hydroxylated monoclinic HfO2(-111), with 2.3 terminal OH and 2.3 bridging OH per nm², inhibitor layer of aniline (bound by aniline + OH* → C6H6N* + H2O), 1.31 nm² cell by HSE06-D3(BJ)//r2SCAN+rVV10 (remark: r2SCAN+rVV10 missed its lab check on layers' densities and losses; the full layer is unfavourable at 200 °C and 100 Pa) → number of molecules per unit area at saturation (until sites run out or further molecules gain over 0.5 eV less than the first) 4.6 molecules per nm²
pristine TiN(100), reaction RuO4 → RuO4* (between the inhibitors) at a full inhibitor layer of 1-hexyne (bound by BuCCH → C6H9* + ½ H2; 5.6 per nm²), supercell area of 1.78 nm² by optB88-vdW//r2SCAN+rVV10 (remark: not checked against measurements; the inhibitors move aside, over an unknown barrier; the top may be a constrained point on the way into the layer) → TS energy relative to separated reactants -0.57 eV
a-SiO2 with an OH site density of 4.1 sites/nm², reaction AlH3(NMe3) → AlH3* + NMe3 (AlH3(NMe3) = trihydrido(trimethylamine)aluminium), supercell area of 1.45 nm² by ωB97M-V//r2SCAN+rVV10 (remark: not checked against measurements; one patch of a glass that a learned potential made; the slab has a lower form) → E(adsorbed products) − E(separated reactants) -0.33 eV, ΔE, separated reactants → separated products 0.30 eV, E_des of the gaseous product 0.63 eV
clean Ru(0001) surface, bis(ethylcyclopentadienyl)ruthenium adsorbed on a full inhibitor layer of acetone (bound by acetone → C3H5O* + ½ H2; 4.4 per nm²), less one molecule per cell,, supercell area of 1.57 nm² by r2SCAN+rVV10 → shortest intermolecular H···H contact (molecule to inhibitor) 2.07 Å, Ru height of the precursor above the pristine layer's top heavy atom 1.8 Å, sum of the Bader net atomic charges over the adsorbed molecule -0.02 e
clean W(110) surface, isopropoxodimethylaluminium adsorbed on a full inhibitor layer of aniline (bound by aniline → C6H6N* + ½ H2; 2.7 per nm²), 10 Pa gas pressure, 1.48 nm² cell by transition-state theory on optB88-vdW//r2SCAN+rVV10 (remark: not checked against measurements; with estimated vibrations) → common logarithm of the fraction of sites occupied by the intact molecule at equilibrium at 250 °C, disregarding reactions -2.9
clean Cu(111) surface, reaction C5H9O2* → C4H9* + CO2 at a full inhibitor layer of pivalic acid (bound by tBuCOOH → C5H9O2* + ½ H2; 3.4 per nm²), supercell area of 1.48 nm² by optB88-vdW//r2SCAN+rVV10 (remark: r2SCAN+rVV10 missed its lab check on layers' densities and losses) → reaction barrier 2.81 eV, reaction energy with products at infinite separation 1.25 eV